Within transition-state theory on r2SCAN+rVV10 (no better than guessing on published processes), the initial uptake of bis(cyclopentadienyl)ruthenium after the inhibitor butanal (100 Pa; a layer with a one-molecule gap in each cell wherever it stays) on bare TiN(100) versus amorphous Si3N4 with 4.3 NH2 and 4.3 NH per nm² (precursor at 10 Pa) (remark: this method missed its lab check on sticking probabilities; first steps on ideal surfaces, not a film's selectivity; one patch of a glass that a learned potential made; the limits are for a further step that takes 1 s or no time; the slab has a lower form; this approach missed its lab check on selectivity; uptake on TiN(100) is rough) is found to have a lower-bound log₁₀ uptake-rate ratio, TiN(100)/Si<sub>3</sub>N<sub>4</sub>, at 150 °C of -12.4, a lower-bound log₁₀ uptake-rate ratio, TiN(100)/Si<sub>3</sub>N<sub>4</sub>, at 250 °C of -9.9, a lower-bound log₁₀ uptake-rate ratio, TiN(100)/Si<sub>3</sub>N<sub>4</sub>, at 350 °C of -9.5, an upper limit of the base-10 logarithm of the uptake rate on TiN(100) relative to Si<sub>3</sub>N<sub>4</sub> at 150 °C of -11.3, an upper limit of the base-10 logarithm of the uptake rate on TiN(100) relative to Si<sub>3</sub>N<sub>4</sub> at 250 °C of -8.9 and an upper limit of the base-10 logarithm of the uptake rate on TiN(100) relative to Si<sub>3</sub>N<sub>4</sub> at 350 °C of -7.3.
Within r2SCAN+rVV10//rev-vdW-DF2, *CH3CH2C(O)CCHC + *O → *CH3CHC(O)CCHC + *OH on Mo(110) (remark: the same calculation in rev-vdW-DF2 missed its lab check) is found to have an E<sub>a</sub> relative to separately adsorbed reactants of 1.42 eV.
Within scalar-relativistic MP2, an isolated pair of neutral P and Ba atoms (lowest electronic state found, spin-unrestricted) (remark: unlike r2SCAN's) is found to have a number of unpaired electrons (n<sub>α</sub> − n<sub>β</sub>) at r = 0.35 Å of 3 and a number of unpaired electrons (n<sub>α</sub> − n<sub>β</sub>) at r = 1 Å of 1.
Within ωB97M-V//PBE0-D3(BJ), the gas-phase reaction ScCp2(vinyl) → ScCp2 + vinyl (remark: not checked against measurements) is found to have a bond dissociation enthalpy at 298 K of 298.4 kJ mol⁻¹, a Gibbs free energy of reaction at 298 K and 1 bar of 243 kJ mol⁻¹, a Gibbs free energy of reaction at 500 K and 1 bar of 206 kJ mol⁻¹ and a Gibbs free energy of reaction at 700 K and 1 bar of 169 kJ mol⁻¹.
the gas-phase dissociation As(OH)2⁺ → As(OH)⁺ + OH was studied in ωB97M-V//ωB97X-D3(BJ) (remark: not checked against measurements), where its E<sub>diss</sub> at 0 K equals 4.40 eV.
the gas-phase reaction SbCl2(NCO) → SbCl2 + NCO was studied in a collision-limit estimate on PBE0-D3(BJ) (remark: not checked against measurements), where its upper bound on log10(k∞/s⁻¹) at 200 °C equals -17.4, its upper bound on log10(k∞/s⁻¹) at 300 °C equals -11.2 and its upper bound on log10(k∞/s⁻¹) at 400 °C equals -6.8.
Within PBEsol ΔSCF on r2SCAN geometries, an oxygen–silicon divacancy (VO–VSi) in low quartz (silica) (charge 0, atom: O with 1 O at 1.49 Å and 1 Si at 1.70 Å, 1.3 Å from the defect) (remark: such values missed their lab check; the pair came apart as it relaxed; less sure, as charge may have moved towards the hole) is found to have a binding-energy shift of the O 1s photoemission peak from its position in the defect-free material of 0.92 eV.
a substitutional fluorine impurity (F_O) in amorphous In-Ga-Zn-O of composition In:Ga:Zn = 5:1:3 (on O site, pre-defect bond distances 2.10 Å to Zn and 2.10/2.12/2.33 Å to In, E<sub>C</sub> − E<sub>F</sub> = 0, w.r.t. ½F<sub>2</sub> and ½O<sub>2</sub>) was studied in DD-PBE0 (remark: a learned potential made the glass; not checked against measurements; one site in one model), where its defect formation energy, q = +1 equals -0.78 eV.
Ge on Si's site at the intrinsic stacking fault on (111) in silicon (Si) (space group Fd-3m, No. 227) (charge state 0) was studied in PBEsol on rescaled r2SCAN geometries (VASP) (remark: not checked against measurements), where its segregation energy at the site closest to the fault plane (negative = bound) equals -0.007 eV and its segregation energy at the lowest-energy site near the fault (negative = bound) equals -0.011 eV.
The reaction O-H* + Ru(EtCp)(dmpd) → O-Ru(dmpd)* + EtCpH (Ru(EtCp)(dmpd) = (2,4-dimethylpentadienyl)(ethylcyclopentadienyl)ruthenium) on amorphous TiO2 with 4.1 OH per nm² (1.46 nm² cell, gas at 10 Pa) was studied in transition-state theory on r2SCAN+rVV10 (remark: this method missed its lab check on sticking probabilities; one patch of a glass that a learned potential made; with estimated vibrations), where its log10(A / s⁻¹) for the reaction from the adsorbed state at 250 °C equals 11.8 and its lg(k/s⁻¹) for the reaction starting from the adsorbed state, 250 °C equals -4.1.
ZB Al<sub>0.83</sub>Sc<sub>0.17</sub>N containing 8.33% indium (cation basis) (zero stress, one Al<sub>36</sub>Sc<sub>8</sub>In<sub>4</sub>N<sub>48</sub> special quasirandom structure (SQS)) was studied in HSE06 on r2SCAN+rVV10 geometries (remark: not checked against measurements), where its highest occupied level relative to that of the wurtzite phase, aligned at the anions equals -0.13 eV and its CBM offset from the wurtzite phase with alignment at the anions equals -0.44 eV.
Within r2SCAN+rVV10, the etch step HCl(g) → Cl (on 3 Re) + H (on 3 Re) (HCl breaking its H-Cl bond) on bare Re(0001) (1.05 nm² cell) (remark: the saddle may be that of another motion) is found to have a zero-point correction to the activation barrier from the adsorbed state of -0.03 eV and a ZPE correction to E<sub>TS</sub> (referenced to separated reactants) of 0.00 eV.
Within harmonic transition-state theory on optB88-vdW//rev-vdW-DF2, the reaction H2* → 2 H* on Si/Ti-terminated C54-TiSi2(131) (axes a < b < c) (remark: the same calculation in rev-vdW-DF2 missed its lab check on barriers) is found to have a log10 of the forward rate coefficient in s⁻¹ at 200 °C of 7.2, a log10 of the forward rate coefficient in s⁻¹ at 300 °C of 8.0, a log10 of the forward rate coefficient in s⁻¹ at 400 °C of 8.5, a log10 of the reverse rate constant in s⁻¹ at 300 °C, per site at unit coverages of 8.2 and a log10 of the reactive sticking coefficient at 300 °C of -3.0.
Within r2SCAN+rVV10, a surface Co atom (bonded to 7 Si, and to 2 C of the adsorbate; 0.2 Å below the adsorbate-free surface's top heavy atom) beside intact adsorbed hexafluoroacetylacetone (enol) on pristine CoSi<sub>2</sub>(111) terminated by a complete Si–Co–Si triple layer (coverage = 0.91/nm2) is found to have a shortest Co–Si bond length of 2.24 Å, a longest Co–Si bond length of 2.58 Å, a distance from Co to the nearest C atom of the adsorbate of 2.07 Å and a largest Co(surface)–C(adsorbate) bond distance of 2.12 Å.
an iron adatom on ruthenium (0001) (prior to any reaction with the substrate) was studied in r2SCAN+rVV10 (remark: this method missed its lab check), where its atomic binding energy to the surface, referenced to the atom in vacuum (positive if bound) equals 4.37 eV.
e + Rh(NH<sub>2</sub>) → Rh+ + NH<sub>2</sub>- + e (ion-pair production, gas phase) was studied in PBE0-D3(BJ)//ωB97X-D3(BJ) (remark: not checked against measurements; an atom's spin-orbit lowering may be too small), where its thermochemical threshold at 0 K equals 9.49 eV.